DFT results

am-Al$_{2}$O$_{3}$ with a surface F concentration of 7.2 at./nm², C atom (bonded to O and W; one of 6 alike) of intact adsorbed W(CO)6, coverage 0.90 per nm² | HSE06 ΔSCF on r²SCAN+rVV10 geometries (remark: its lab check passed, but had no case like this; one small patch, and a learned potential made the glass; the surface is metastable, as it has a lower form) | core-level C 1s binding energy (from the vacuum level of the adsorbate-free surface, calibrated to one measured line): 294.13 eV